Computed values

compound; method; smallest cross-interface atomic separation [Å]; interfacial dipole shift [eV]
MgAu(111) deposited on La3TaO7(110); r²SCAN+rVV10; 1.90; 2.33